DFT results

compound	symmetry	system	theory	remark	result	observed
C2 Si1 V3	P6<sub>3</sub>/mmc, hexagonal	-	GGA-PBEsol	-	softest optical mode frequency at q = 0 (negative if unstable) 92.85 cm^-1; e-ph resistivity at 300 K (I ∥ ab) 29.80 μΩ-cm; phonon-induced electrical resistivity in the c direction at 300 K 90.04 μΩ-cm; EPC constant λ 0.667; conduction-electron mean free path at 300 K 2.963 nm	-
Be1 Cd1 Ge2 P4	I-4, tetragonal	-	r²SCAN	-	formation energy -0.21 eV atom⁻¹	-
N1 Na1 Rb2	C2, monoclinic	-	v2-sregTM	-	calculated VBM–CBM gap 0.00 eV	-
Ni1 Si4 Ti1 Zr2	Pm, monoclinic	-	PET-OMat-S (machine-learned potential)	-	bulk modulus K 132 GPa	-
InTe (indium monotelluride)	P-6m2, hexagonal	-	r²SCAN+rVV10	doubtful: it includes the strain energy of another functional's geometry	formation energy -0.44 eV atom⁻¹	InTe (I4/mcm): formation enthalpy -17.2 kcal/mol (298 K)
ordered Al<sub>0.5</sub>Ga<sub>0.5</sub>Sb<sub>0.75</sub>P<sub>0.25</sub>	Cmm2, orthorhombic	-	optB88-vdW	-	G<sub>VRH</sub> 32.20 GPa; E<sub>VRH</sub> 80.07 GPa; highest phonon frequency at q = 0 for the cell used in the calculation 357.1 cm^-1; energy relative to the composition-weighted average of Ga<sub>4</sub>Sb<sub>3</sub>P and Al<sub>4</sub>Sb<sub>3</sub>P in their P-43m forms 2.372 meV per atom; Poisson's ratio from the Hill-averaged bulk and shear moduli 0.243; theoretical Vickers hardness (H<sub>v</sub>, empirical model) 4.863 GPa	-
Au2SnSb	R-3m	-	BEEF-vdW	-	formation energy -0.06 eV atom⁻¹	-
O6 Sc1 Y3	R-3, rhombohedral	-1% uniaxial strain along [11-20]	r²SCAN	-	total (electronic + ionic) dielectric constant 13.0	-
TiRh7	Fm-3m	-	vdW-DF3-opt1	-	softest optical mode frequency at q = 0 (negative if unstable) 119.5 cm^-1	-
ordered Sb<sub>2</sub>Te<sub>0.75</sub>S<sub>2.25</sub>	Pm, monoclinic	-	r²SCAN+D3(BJ)	-	D<sub>calc</sub> 5.080 g/cm3; avg. NN distance r<sub>NN</sub> 2.560 Å; lattice parameter along the a axis 11.30 Å; cell parameter along the b axis 3.938 Å; c-axis lattice parameter 12.09 Å; lattice parameter β (conventional cell) 90.64 deg	-
Cd2 Hg1 Te3	Imm2, orthorhombic	-	DD-r²SCANH	-	calculated lowest direct band-gap energy E<sub>dir</sub> 1.068 eV	-
Ir4 Nb1 Pt1	F-43m, cubic	-	r²SCAN	-	softest optical mode frequency at q = 0 (negative if unstable) -99.73 cm^-1	-